Simulation summary

1. gas-phase dissociation SiH(NMe2)⁺ → SiH⁺ + NMe2: ωB97M-V//ωB97X-D3(BJ) (remark: not checked against measurements) dissociation energy at 0 K 3.73 eV
2. loss of O⁻ from gaseous PO2Cl⁻ to give POCl: ωB97M-V//ωB97X-D3(BJ) (remark: not checked against measurements) dissociation energy at 0 K 5.41 eV
3. the gas-phase dissociation tBuCHO⁺ → CH3C(CH2)(CH3)CHO⁺ (rearranged) + H, parent molecule: 2,2-dimethylpropanal: ωB97M-V//ωB97X-D3(BJ) (remark: not checked against measurements) dissociation energy at 0 K 1.60 eV
4. gas-phase reaction HOCH2CH2OH⁺ → HOCH2CH2O⁺ (rearranged) + H, parent molecule: ethylene glycol: ωB97M-V//ωB97X-D3(BJ) (remark: not checked against measurements) dissociation energy at 0 K 1.32 eV
5. gas-phase dissociation ZnCp2⁺ → ZnCp⁺ + Cp: ωB97M-V//ωB97X-D3(BJ) (remark: not checked against measurements) dissociation energy at 0 K 2.50 eV
6. gas-phase dissociation TaMe3⁻ → TaMe2 + CH3⁻: ωB97M-V//ωB97X-D3(BJ) (remark: not checked against measurements; a ground state's spin is unsure) dissociation energy at 0 K 3.28 eV
7. gas-phase dissociation SiMe(OMe)2⁻ → Si(OMe)2 + CH3⁻: ωB97M-V//ωB97X-D3(BJ) (remark: not checked against measurements) dissociation energy at 0 K 2.74 eV
8. gas-phase dissociation Ge(allyl)2⁺ → Ge(allyl) + allyl⁺: ωB97M-V//ωB97X-D3(BJ) (remark: not checked against measurements) dissociation energy at 0 K 2.57 eV